r²SCAN+rVV10 run on bare MgO(100) surface, ligand transfer O* + NbF5 → O-NbF4* + F*, which hands F to a top Mg atom (originally bonded to 5 O), in-plane supercell area: 1.41 nm2 finished: length of the F–Mg bond formed in the reaction, in the product geometry = 1.98 Å, length of the Nb–O bond formed in the reaction, in the product geometry = 1.95 Å